amorphous InGaZnO4 of low density (4.75 g/cm³), O vacancy holding two H (charge +1; as two H on metals; the missing O was bonded to 2 In and 1 Ga; nearest metals Ga at 1.7 Å, In at 2.0 Å, In at 2.4 Å, Ga at 3.3 Å and Zn at 3.9 Å) by HSE06 on r2SCAN geometries (remark: not checked against measurements; a learned potential made the glass; the structure isn't a minimum in HSE06; this form is never the stable one in HSE06) → second-moment width √M<sub>2</sub> of the full In, Ga and H ESR hyperfine envelope 29.1 mT, overall ESR hyperfine broadening from In, Ga and H nuclei (standard deviation σ, single dominant nucleus excluded) 21.8 mT, unpaired-spin participation ratio relative to the cell size (about 170 atoms) 0.021